Compound & Method & Remark & Top optical phonon [cm-1] \\
\hline
L12 ZrRh$_3$ & DFT (PBEsol) & without LO-TO splitting & 216 \\